DFT results

(2×2)-O/Ru(0001) (0.25 ML, hcp hollow), surface Ru atom (bonded to O and 9 Ru, and to Hf of the adsorbate; 1.3 Å below the adsorbate-free surface's top heavy atom) beside intact adsorbed Hf(OMe)4, adsorption density 0.99 nm⁻² by r2SCAN on r2SCAN+rVV10 geometries -> Bader atomic charge q(Ru) in the electronic ground state 0.03 e, final-state partial charge on Ru from Bader analysis, including the charge of the core hole -0.27 e
bare RuAl (110) substrate, surface Ru atom (bonded to H, 6 Al and 4 Ru, and to C of the adsorbate; 0.1 Å above the adsorbate-free surface's top heavy atom; one of 3 alike) beside reacted (benzene)(1,3-cyclohexadiene)ruthenium (split into C12H13Ru (on Al and Ru) and H (on Ru)), adsorption density 1.00 nm⁻² by r2SCAN on r2SCAN+rVV10 geometries (remark: other products may be lower) -> Bader atomic charge q(Ru) in the electronic ground state -1.26 e, final-state partial charge on Ru from Bader analysis, including the charge of the core hole -1.23 e, initial-state ΔBE(Ru 3d5/2) range across like atoms (max − min) 0.17 eV
TaSi2 [P6222], Ru migration by the vacancy mechanism, on Ta's site, paired with a vacancy of Ta by r²SCAN -> ruthenium Bader net charge in the minimum-energy state -0.65 e, magnetic moment of Ru in the lowest-energy state 0.0 Bohr magnetons, defect-induced volume change upon relaxation, lowest-energy state -10.1 Å³, shortest Ru-Si distance in the lowest-energy state 2.54 angstrom, shortest Ru-Ta distance in the lowest-energy state 3.21 angstrom
Ti2AlC [P63/mmc], Ru on C's site by r²SCAN -> q_Bader(Ru) -1.33 e, local magnetic moment on Ru 0.0 Bohr magnetons, defect relaxation volume 12.6 Å³, shortest Ru-Ti interatomic distance 2.22 angstrom, shortest Ru-C interatomic distance 2.30 angstrom
nickel monoaluminide (NiAl) [Pm-3m], vacancy-mediated Ru diffusion, occupying the Ni lattice site, associated with a missing Ni atom by r²SCAN -> ruthenium Bader net charge in the minimum-energy state -3.14 e, magnetic moment of Ru in the lowest-energy state 0.0 Bohr magnetons, defect-induced volume change upon relaxation, lowest-energy state 0.7 Å³, shortest Ru-Al distance in the lowest-energy state 2.51 angstrom, shortest Ru-Ni distance in the lowest-energy state 2.86 angstrom
isolated Ru adatom on free-standing graphene containing a Stone-Wales defect, at its landing site by r2SCAN+rVV10 -> net atomic charge of Ru from Bader analysis 0.71 e, local magnetic moment on the Ru atom from Hirshfeld partitioning 0.00 Bohr magnetons, total magnetic moment 0 Bohr magnetons, nearest-neighbor Ru–C distance 1.88 angstrom